{"compound": "Ti3Mn2Au", "space_group": "P-3m1", "method": "r²SCAN", "calculated bandgap energy [eV]": 0.00}
{"compound": "Mn4Co3", "space_group": "R-3", "method": "r²SCAN", "net spin moment [μB per atom]": 1.87}
{"compound": "Cu8Sn3RuSe4S8", "space_group": "Cm", "method": "r²SCAN", "density ρ [g cm⁻³]": 5.22, "energy relative to the most stable decomposition products [meV per atom]": 75, "cohesive energy per atom [eV/atom]": 3.72}
{"compound": "Mo2TcSe3", "space_group": "P21/m", "method": "r²SCAN", "net spin moment [μB per atom]": 0.00}